Computed values

BaNiGa3 in I4mm, (100) surface, 4.4 Å film by PBEsol → electronic DOS in a window of about ±0.2 eV centered on the Fermi energy 0.848 states/eV per atom
Al3Cu2Co (11-20) in P3m1, 8.2 Å thick by r2SCAN → electronic DOS in a window of about ±0.2 eV centered on the Fermi energy 0.460 states/eV per atom, spin polarization near the Fermi level -12.57 %, max. atomic spin moment m_s 1.618 μB